Computed values

Q: What does r2SCAN give for an In atom (bonded to 5 O at 2.08 to 2.42 Å) in amorphous In-Zn-O with In:Zn = 1:1 (no defects, quench #2) (remark: such values missed their lab check, which had only other elements; a learned potential made the glass)?
A: The C_Q (e²qQ/h) of ¹¹⁵In is 175 MHz and the quadrupole asymmetry parameter η is 0.50.

Q: What does rev-vdW-DF2 give for Ti(CH₂)Cl₃ on N/Ti-terminated TiN(100)?
A: The longest Ti-Cl bond length in the adsorbate is 2.48 Å.

Q: What does LAK + Landauer transport give for the (332)[1-10] symmetric tilt grain boundary in C11b MoSi2 (remark: the same calculation in r2SCAN missed its lab check on pure metals' clean boundaries; sensitive to the cell, as the crystal has few channels)?
A: The specific resistance (resistance × area) is 19.7 fΩ m², the mean probability of electron backscattering at the interface is 67.9 % and the areal Landauer conductance is 0.03453 ×10¹⁵ S/m².

Task: estimate the r2SCAN+rVV10 result for an O atom (in C6MoO6; bonded to C; 2.2 Å above the adsorbate-free surface's top heavy atom; one of 4 alike) of reacted Mo(CO)6 (turned into C6H2MoNO6 (with NH2 from the slab, on Si)) on amorphous Si₃N₄ surface with 4.3 NH₂ and 4.3 NH groups per nm² (coverage 0.86 × 10¹⁴ cm⁻²) (remark: one small patch, and a learned potential made the glass; the surface is metastable, as it has a lower form; other products may be lower).
Answer: O-C bond distance 1.15 Å

Task: estimate the optB88-vdW//rev-vdW-DF2 result for Al(CH₃)(ads) on (Al,Ni)-terminated NiAl(110) with CH(ads) already present at 6.4 nm⁻² (cell cross-section 0.94 nm^2) (remark: the same calculation in rev-vdW-DF2 missed its lab check on clean surfaces; the layer has a lower arrangement that the search missed).
Answer: formation energy w.r.t. Al(s) + CH₄(g) + H₂(g) -0.66 eV and change in adsorption energy relative to the clean surface (positive = weaker binding) -0.27 eV

Task: estimate the r2SCAN+rVV10 result for wurtzite Al0.75Sc0.25N with Gd on 2.08% of the cation sites (stress-free, one quasi-random Al35Sc12GdN48 cell).
Answer: crystallographic density 3.522 g/cc, effective polar phonon frequency normal to the c axis 617 cm⁻¹ and effective polar phonon frequency (∥ c) 510 cm⁻¹

Q: What does r2SCAN+rVV10 give for the 180° domain wall on (010) in polar orthorhombic (Pca21) Hf0.5Zr0.5O2 (with the tetragonal pattern reversed and the polar layers shifted by half a cell, cations ordered in planes that alternate along c, at -3% biaxial strain across the polar axis) (remark: not checked against measurements)?
A: The calculated VBM–CBM gap (of a single domain, on the supercell's k-mesh) is 4.49 eV, the calculated VBM–CBM gap (with the walls, on the supercell's k-mesh) is 3.97 eV, the valence-band offset relative to a single domain is 0.32 eV and the CBM shift with respect to the single domain is -0.20 eV.

Task: estimate the r2SCAN+rVV10 result for HfCp2Cl2 adsorbed on amorphous SiO2 with 4.1 Si-CH3 per nm² (coverage 0.69 per nm², intact) (remark: not checked against measurements; one small patch, and a learned potential made the glass).
Answer: adsorption energy E_ads (negative = exothermic) -0.69 eV